Computed values

NbRh2Al [P4/mmm]
functional: hybrid DFT (HSE06)
computed band gap: 0.00 eV